Computed values

Compound & Space group & Case & Functional & Remark & Result \\
\hline
ordered CdSe0.5Te0.5(100) surface & P4/nmm & 4.2 Å film & PBEsol & - & surface energy 0.34 J/m² \\
GeSi2N4(010) surface & P21/m & 6.0 Å film & PBE & - & calculated band gap 1.55 eV \\
antifluorite Ir2P & - & neutral oxygen at an interstitial site (O_i), 24-atom cell, P-rich & rSCAN & doubtful: it includes the strain energy of another functional's geometry & formation energy 1.93 eV \\
HfSn3Te4S4 & - & freestanding sheet & r²SCAN+rVV10 & - & density of states within about 0.4 eV of the Fermi level 0.174 states/eV per atom \\